crystal & symmetry & system & theory & result \\
\hline
MgCu2SiS4 & Pmn21 & Se substituting for S (site 2 of 3), 1 in 16 & r²SCAN & lattice constant a 7.570 Å; lattice constant b 6.418 Å; lattice constant c 6.199 Å; mean distance from the doped site to its 4 nearest neighbours 2.409 Å; change in volume per atom 1.011 % \\
Ga7AlN5As3 & P1 & P substituting for N (site 3 of 5), 1 in 10 & r²SCAN & lattice constant a 3.507 Å; lattice constant b 6.088 Å; lattice constant c 12.19 Å; mean distance from the doped site to its 4 nearest neighbours 2.315 Å; change in volume per atom 3.792 % \\
HfGeO₄ (hafnium germanate) & Cmmm & - & r²SCAN & lattice constant a 6.486 Å; lattice constant b 6.623 Å; lattice constant c 3.044 Å \\
Cd3S2Te & Fdd2 & Sb substituting for Te, 1 in 4 & r²SCAN & lattice constant a 8.634 Å; lattice constant b 26.01 Å; lattice constant c 12.09 Å; mean distance from the doped site to its 4 nearest neighbours 2.767 Å; change in volume per atom -0.120 % \\